Simulation summary

With TASK, we obtain for an F-decorated regular Ge-Ge bond near the GeO2/Ge(001) interface (depth in Ge = 1.1 Å, relative to interface 1) (remark: one site in one model; the same calculation in HSE06 missed its lab check) a transition level above valence band of Ge (+1/-1) of 0.08 eV.